Calculated properties

Q: What does Boltzmann equation in r2SCAN+D4 give for GeSiAs$_2$ (space group #160) (temperature: 300)?
A: The mean lattice thermal conductivity at 300 K by the Boltzmann equation in r2SCAN is 39.10 W/(m K), the lattice thermal conductivity in r2SCAN with dispersion forces at 300 K in the worst direction is 2.87 W/(m K), the ratio of the best direction's lattice thermal conductivity to the worst's at 300 K by the Boltzmann equation in r2SCAN is 19.95, the mean width of the phonons, as a share of their frequency, in r2SCAN with dispersion forces at 300 K is 0.3 % and the share of the lattice thermal conductivity that is tunnelling between modes at 300 K by the Boltzmann equation in r2SCAN is 0.06 %.

Q: What does Boltzmann equation in r2SCAN give for CoAlB$_2$O$_6$ (space group #155) (temperature: 300, grain: 20)?
A: The mean lattice thermal conductivity at 300 K by the Boltzmann equation in r2SCAN is 40.04 W/(m K), the lattice thermal conductivity in its worst direction at 300 K by the Boltzmann equation in r2SCAN is 34.93 W/(m K), the ratio of the best direction's lattice thermal conductivity to the worst's at 300 K by the Boltzmann equation in r2SCAN is 1.22, the mean width of the phonons, as a share of their frequency, at 300 K by the Boltzmann equation in r2SCAN is 0.49 %, the share of the lattice thermal conductivity that is tunnelling between modes at 300 K by the Boltzmann equation in r2SCAN is 1.30 % and the mean lattice thermal conductivity in r2SCAN at 300 K in grains of 20 nm is 10.9 W/(m K).